cubic perovskite CsMgF3
functional: DFT (r2SCAN)
ΔH_f: -3.47 eV per atom

monoclinic ordered In0.5Ga0.5Se (Pm)
functional: r2SCAN+rVV10
ΔH_f: -0.65 eV per atom

triclinic Na3Mn2Sb3O12 (P1)
functional: r2SCAN+U
ΔH_f: -1.88 eV per atom

trigonal NaLi2LaBi2 (P-3m1)
functional: DFT (r2SCAN)
ΔH_f: -0.87 eV per atom

Na3AuSe2 (R-3c)
functional: HSEsol
ΔH_f: -0.96 eV per atom

trigonal NaCdMoF6 (P-31c)
functional: r2SCAN+U
ΔH_f: -2.73 eV per atom

tetragonal AcGa2Si2 (I4/mmm)
functional: DFT (r2SCAN)
ΔH_f: -0.30 eV per atom

monoclinic P8Cl (C2/m)
functional: r2SCAN+rVV10
ΔH_f: -0.11 eV per atom

monoclinic CsPbTaO4 (Cm)
functional: DFT (r2SCAN)
ΔH_f: -2.33 eV per atom

orthorhombic W2CoB (Cmcm)
functional: DFT (r2SCAN)
ΔH_f: 0.05 eV per atom

Hg3RuS2F6 (P-3m1)
functional: r2SCAN+rVV10
ΔH_f: -1.37 eV per atom

monoclinic TlAlSi2Te6 (C2)
functional: HSEsol
ΔH_f: -0.21 eV per atom

hexagonal U3TiBi3Sb2 (P63/mcm)
functional: DFT (r2SCAN)
ΔH_f: -0.50 eV per atom

rock-salt HgSe (Fm-3m)
functional: DFT (r2SCAN)
ΔH_f: -0.12 eV per atom
lab value: HgSe (F-43m): formation enthalpy = -10.4 kcal/mol (298 K)

monoclinic Fe3GaO6 (Pc)
functional: DFT (r2SCAN)
ΔH_f: -1.76 eV per atom

orthorhombic Gd4P2Se3 (Immm)
functional: DFT (PBE)
ΔH_f: -1.76 eV per atom